Computed values

Co2Cu5Al5 (P3m1) by EAM (force field) (remark: doubtful: it relaxed to a cell whose proportions differ from the given one's by over 8%) → VRH shear modulus G 27.44 GPa, modulus of elasticity (Hill average) 74.35 GPa, elastic constant C11 118.9 GPa, elastic constant C12 74.31 GPa, elastic constant C13 57.58 GPa, elastic constant C33 150.9 GPa
ScAuSnS₂Se (No. 63), As-on-Se substitution (AsSe), substituted fraction x = 1/6 by DFT-PBEsol → energy of substitution 1.35 eV